Within HSE06-D3(BJ)//r²SCAN+rVV10, the etch step (*O)3Si(NH2) + HF(g) + NH3(g) → (*O)2SiF(NH2) + *OH + NH3(g) (HF breaking the Si-O back bond, with NH3 as the proton's relay) on α-cristobalite SiO2(101) with 4.9 NH2 per nm² (in-plane cell area of 1.63 nm²) (remark: not checked against measurements; a better way to the gas may need less; the surface is metastable, as it has a lower form) is found to have a desorption energy of the gas-phase product of 0.38 eV.